Computed values

compound; symmetry; theory; density of states within about 0.4 eV of the Fermi level [states/eV per atom]; spin polarisation near the Fermi level [%]; largest spin moment on one atom [μB]
Ni6Rh3Co3Zr4; #69; BEEF-vdW; 0.810; -38.19; 1.040